DFT results

Calculations on an extra Al atom in amorphous silicon oxycarbide with 9% C and no H (Fermi level at mid-gap) with DD-PBE0 on r2SCAN geometries (remark: not checked against measurements; the glass is a bond-switching model) yield a most stable charge state of 1 e.
Calculations on an extra Na atom in borophosphosilicate glass at a 3:2:14 ratio of B to P to Si (Fermi level at mid-gap) with DD-PBE0 on r2SCAN geometries (remark: not checked against measurements; the glass is a bond-switching model) yield a most stable charge state of 1 e.
Calculations on interstitial Ca in amorphous AlN (Fermi level at mid-gap) with HSE06 on r2SCAN geometries (remark: not checked against measurements; a learned potential made the glass) yield a most stable charge state of 2 e.
Calculations on Al on Si's site at the 30° Shockley partial in Si (Fd-3m) (Burgers vector 1/6⟨112⟩, line along ⟨110⟩, glide plane (111), core structure: glide set, with its core atoms paired along the line, one defect per 15.4 Å of line) with HSE06 on r2SCAN geometries (remark: not checked against measurements) yield a most stable charge state (at the core, Fermi level at mid-gap) of -1 e and a most stable charge state (in the bulk, Fermi level at mid-gap) of -1 e.
Calculations on an extra Zn atom in amorphous LaAlO3 (Fermi level at mid-gap) with r²SCAN (remark: not checked against measurements; a learned potential made the glass) yield a most stable charge state of 2 e.
Calculations on an interstitial Mg solute atom in amorphous Si:H with c_H = 10 at.% (Fermi level at mid-gap) with HSE06 on r2SCAN geometries (remark: not checked against measurements; a learned potential made the glass; no lower charge was tried) yield a most stable charge state of 0.00 e.
With r²SCAN, we obtain for an extra Sn atom in hydrogenated amorphous silicon nitride (SiN:H) with 20% H (Fermi level at mid-gap) (remark: not checked against measurements; the glass is a bond-switching model; no lower charge was tried; the guest binds to a flaw of the glass in some cells) a most stable charge state of 0.00 e.
With PBEsol on r2SCAN geometries, we obtain for interstitial K in amorphous GeO2 (Fermi level at mid-gap) (remark: not checked against measurements; a learned potential made the glass) a most stable charge state of 1 e.
With PBEsol on r2SCAN geometries, we obtain for an extra Al atom in amorphous Ga2O3 (Fermi level at mid-gap) (remark: not checked against measurements; a learned potential made the glass) a most stable charge state of 3 e.
Calculations on an extra Li atom in borosilicate glass with four B to 15 Si (Fermi level at mid-gap) with PBEsol on r2SCAN geometries (remark: not checked against measurements; the glass is a bond-switching model) yield a most stable charge state of 1 e.
Calculations on an extra Na atom in amorphous MgAl2O4 (Fermi level at mid-gap) with PBEsol on r2SCAN geometries (remark: not checked against measurements; a learned potential made the glass) yield a most stable charge state of 1 e.
With r²SCAN, we obtain for an additional indium atom in an a-C:H matrix with 36 atomic percent hydrogen (Fermi level at mid-gap) (remark: not checked against measurements; the glass is a bond-switching model; the cell was lower at charge 0, which isn't counted) a most stable charge state of 1 e.
Calculations on interstitial Rh in amorphous SiO2 (Fermi level at mid-gap) with PBEsol on r2SCAN geometries (remark: not checked against measurements; a learned potential made the glass) yield a most stable charge state of 0.00 e.
Calculations on interstitial Co in amorphous Al2O3 (Fermi level at mid-gap) with PBEsol on r2SCAN geometries (remark: not checked against measurements; a learned potential made the glass) yield a most stable charge state of 2 e.
Calculations on interstitial Rh in amorphous Al2O3 (Fermi level at mid-gap) with r²SCAN (remark: not checked against measurements; a learned potential made the glass) yield a most stable charge state of 1 e.
With HSE06 on r2SCAN geometries, we obtain for Mg substituting for Ga at the As core of a 90° Shockley partial in gallium monoarsenide (F-43m) (Burgers vector 1/6⟨112⟩, line along ⟨110⟩, glide plane (111), core structure: glide set, with the double-period reconstruction, one defect per 16.0 Å of line) (remark: not checked against measurements) a most stable charge state (at the core, Fermi level at mid-gap) of -1 e and a most stable charge state (in the bulk, Fermi level at mid-gap) of -1 e.
Calculations on interstitial Co in amorphous Si2N2O (Fermi level at mid-gap) with PBEsol on r2SCAN geometries (remark: not checked against measurements; a learned potential made the glass; the guest binds to a flaw of the glass in some cells; this method may prefer other sites) yield a most stable charge state of 0.00 e.
With HSE06 on r2SCAN geometries, we obtain for an extra Bi atom in organosilicate low-k glass (SiCOH) with one methyl group bonded to each Si (Fermi level at mid-gap) (remark: not checked against measurements; the glass is a bond-switching model) a most stable charge state of 0.00 e.